Simulation summary

formula & symmetry & case & method & remark & result \\
\hline
InS & I4/mmm & interstitial phosphorus (P$_{\mathrm{i}}$) & r2SCAN, against HSE06's band edges & - & donor level below the CBM 0.15 eV; acceptor CTL w.r.t. VBM 0.47 eV; deepest defect level measured from the nearest band edge 0.15 eV \\
4H-SiC & - & iron substituting for silicon (Fe$_{\mathrm{Si}}$) & r2SCAN, against HSE06's band edges & - & donor level below the CBM 2.23 eV; depth of the deepest iron defect level 1.43 eV; acceptor CTL w.r.t. VBM 1.43 eV \\
In$_{2}$TiO$_{5}$ & Pnma & neodymium substituting for titanium (Nd$_{\mathrm{Ti}}$) & r2SCAN, against HSE06's band edges & - & donor level below the CBM 2.49 eV; acceptor CTL w.r.t. VBM 1.20 eV; deepest defect level measured from the nearest band edge 1.20 eV \\
LaP7 & P21/c & Mn on P's site & r2SCAN, against HSE06's band edges & - & donor level below the CBM 1.10 eV; acceptor CTL w.r.t. VBM 1.04 eV; deepest defect level measured from the nearest band edge 0.40 eV; photon energy ħω_max at the maximum of the defect emission band 0.85 eV; classical energy barrier to non-radiative capture at the defect 0.97 eV \\
monoclinic SrAl$_{2}$O$_{4}$ & - & interstitial lithium (Li$_{\mathrm{i}}$) & a hydrogen-like model (on r2SCAN's band mass) & a hydrogen-like estimate & donor level below the CBM 0.08 eV; deepest defect level measured from the nearest band edge 0.08 eV \\
ZnAlAsSe & R3m & platinum substituting for aluminum (Pt$_{\mathrm{Al}}$) & r2SCAN, against HSE06's band edges & - & donor level below the CBM 1.68 eV; acceptor CTL w.r.t. VBM 1.34 eV; deepest defect level measured from the nearest band edge 1.08 eV \\
LaCuOSe & P4/nmm & nickel substituting for copper (Ni$_{\mathrm{Cu}}$) & r2SCAN, against HSE06's band edges & - & donor level below the CBM 2.00 eV; deepest defect level measured from the nearest band edge 1.31 eV; dopant acceptor level above the VBM 1.31 eV \\
Ba$_{3}$Sc$_{4}$O$_{9}$ & R-3m & interstitial selenium (Se$_{\mathrm{i}}$) & r2SCAN, against HSE06's band edges & - & donor level below the CBM 3.36 eV; acceptor CTL w.r.t. VBM 2.78 eV; deepest defect level measured from the nearest band edge 2.18 eV \\
BaTi$_{5}$O$_{11}$ & P2$_{1}$/c & yttrium substituting for titanium (Y$_{\mathrm{Ti}}$) & r2SCAN, against HSE06's band edges & - & donor level below the CBM 3.07 eV; acceptor CTL w.r.t. VBM 1.21 eV; deepest defect level measured from the nearest band edge 1.21 eV \\
MgCdSi$_{2}$As$_{4}$ & I-4 & boron substituting for silicon (B$_{\mathrm{Si}}$) & r2SCAN, against HSE06's band edges & - & donor level below the CBM 1.75 eV; deepest defect level measured from the nearest band edge 0.22 eV; acceptor CTL w.r.t. VBM 0.22 eV; classical energy barrier to non-radiative capture at the defect 4.00 eV; acceptor PL peak energy 1.52 eV \\
In$_{2}$TeSe$_{4}$ & I4/m & phosphorus substituting for selenium (P$_{\mathrm{Se}}$) & r2SCAN+rVV10, against HSE06's band edges & - & donor level below the CBM 1.47 eV; acceptor CTL w.r.t. VBM 0.60 eV; deepest defect level measured from the nearest band edge 0.60 eV \\
Al$_{2}$Si$_{2}$O$_{7}$ & C2/c & interstitial arsenic (As$_{\mathrm{i}}$) & r2SCAN, against HSE06's band edges & - & donor level below the CBM 3.47 eV; acceptor CTL w.r.t. VBM 5.37 eV; deepest defect level measured from the nearest band edge 3.47 eV \\